First-principles data

Compound; Space group; Functional; Remark; Result
LaTi3O6; P21/m, #11; r2SCAN+U; -; "density 5.19 g/cm³; energy above competing phases 25 meV/atom"
Y2Tc2O7; Fd-3m; DFT (r2SCAN); -; volume 12.1 Å³ per atom
Cr2ReO6; P42/mnm, #136; DFT (r2SCAN); the magnetic order is undecided; net magnetic moment 0.00 μB per atom
Zn4O2NF; Pc, #7; DFT (r2SCAN); -; "shear modulus 34 GPa; Young's modulus 94 GPa"
Ti3PtP2; Pmn21; r2SCAN+rVV10; -; formation energy -1.14 eV per atom
BiPO4; C2/c, #15; DFT (r2SCAN); -; net magnetic moment 0.00 μB per atom
MnGeTeO6; P312, #149; r2SCAN+U+rVV10; -; "density 5.93 g/cm³; energy above competing phases 15 meV/atom"
MoCuSi2; Cm, #8; DFT (r2SCAN); -; "density 6.94 g/cm³; energy above competing phases 32 meV/atom; cohesive energy 5.04 eV/atom; states at Fermi level 0.17 per eV per atom"